Computed values

With LAK on r²SCAN geometries, we obtain for an O vacancy (charge +1; the missing O was bonded to 3 In and 1 Zn; nearest metals Zn at 1.8 Å, In at 2.3 Å, In at 2.5 Å, In at 2.8 Å and In at 2.9 Å) in amorphous mixed oxide of indium, gallium and zinc in the atomic proportions 5:1:6 (remark: not checked against measurements; a learned potential made the glass; it may ionize in a larger cell; this form is never the stable one in HSE06) a standard deviation σ of the entire In, Ga and H hyperfine pattern in ESR of 118.0 mT, a standard deviation of the full EPR spectrum due to In, Ga and H hyperfine splittings excluding the largest-contributing nucleus of 15.6 mT and a participation ratio P of the spin distribution (~160-atom cell, whole cell = 1) of 0.074.

Calculations on the reaction Hf(NMe2)4 → Hf(NMe2)3* + NMe2* (Hf(NMe2)4 = tetrakis(dimethylamido)hafnium) at a full inhibitor layer of acetic acid (bound by AcOH + OH* → C2H3O2* + H2O; 5.6 per nm²) on native copper oxide modeled as Cu<sub>2</sub>O(100) with 5.6 bridging OH nm⁻² (supercell area 1.43 nm², p<sub>gas</sub> = 10 Pa) with transition-state theory on r²SCAN+rVV10 (remark: not checked against measurements; a surface atom is drawn up, over an unknown barrier; from a constrained structure, not a true saddle; its electronic state is in doubt; with estimated vibrations) yield a log₁₀ of the Arrhenius prefactor for the surface reaction starting from the adsorbed state, in s⁻¹, at 250 °C of 13.6 and a log10 of the first-order rate constant for reaction of the adsorbed species, in s⁻¹, at 250 °C of -4.0.

With PBEsol, we obtain for atomic F_ads on the (100) face of Cu (Fm-3m, #225) ((9 -1 1) vicinal without reconstruction, 11.4 Å wide terraces separated by steps running along [011], step-bound F with bonds to 1 edge Cu and 2 Cu at the bottom of the step, F–F spacing 7.6 Å along the step) (remark: not checked against measurements; on a coarse k-mesh; may be a saddle) a relative energy ΔE with respect to the preferred site at the step of 0.53 eV.

Calculations on Ni on In's site in bixbyite In2O3 (Ia-3) (charge 0, spin 1/2, on the In site with 6 O at a mean 2.18 Å, about Ci symmetry) with PBEsol on HSE06 geometries yield a sum of In atomic spin populations of 0.02 electrons, a sum of Ni atomic spin populations of 0.73 electrons and a sum of O atomic spin populations of 0.24 electrons.

With HSE06 ΔSCF on r²SCAN geometries, we obtain for an interstitial boron atom in zinc-blende Si<sub>0.5</sub>Ge<sub>0.5</sub> (an ordered alloy, charge +1, atom: Ge with 1 B at 2.15 Å and 3 Si at 2.43 Å, 2.1 Å from the defect) (remark: such values missed their lab check; one k-point can split like atoms by about 0.3 eV) a Ge 2p binding energy shift with respect to the pristine bulk of 0.37 eV.

Calculations on a free-standing 2.41 nm thick (100) film of CoSi (P213) (44 atomic layers, both faces Co/Si-terminated and cut 0.87 Å above the next Co/Si layer, 300 K, current along the more conductive in-plane <100> axis) with r2SCAN (remark: not checked against measurements; magnetic here, unlike the bulk, perhaps spuriously; functionals differ widely on its moments) yield a Sharvin conductance per width G<sub>Sh</sub>/W at a Fermi-level offset of -0.2 eV of 7.22 G₀/nm, a Sharvin conductance per width G<sub>Sh</sub>/W at a Fermi-level offset of -0.1 eV of 4.20 G₀/nm, a Sharvin conductance per width G<sub>Sh</sub>/W at a Fermi-level offset of +0.1 eV of 5.86 G₀/nm and a Sharvin conductance per width G<sub>Sh</sub>/W at a Fermi-level offset of +0.2 eV of 5.90 G₀/nm.

Calculations on the reaction Zr(NMe2)4 → C8H23N4Zr* + H* (by C-H scission; Zr(NMe2)4 = tetrakis(dimethylamido)zirconium) at a full inhibitor layer of acetylacetone (enol) (bound by Hacac → C5H7O2* + ½ H2; 2.7 per nm²) on W(110) (clean surface) (supercell area 1.48 nm², p<sub>gas</sub> = 10 Pa) with transition-state theory on rev-vdW-DF2//r²SCAN+rVV10 (remark: not checked against measurements; a product has no bond to the surface, and might desorb; an unconfirmed saddle; with estimated vibrations) yield a log k<sub>b</sub> (base 10, backward reaction, s⁻¹) at 250 °C of 4.7.

Calculations on the reaction O-H* + TaCl5 → O-TaCl4* + HCl (first ligand exchange) on amorphous Ta<sub>2</sub>O<sub>5</sub> with an areal OH density of 4.7 groups/nm² (A = 1.27 nm² per surface cell) with r²SCAN+rVV10 (remark: one patch of a glass that a learned potential made; other bonds change too) yield a bond distance of the new Ta-O bond in the product state of 1.77 angstrom.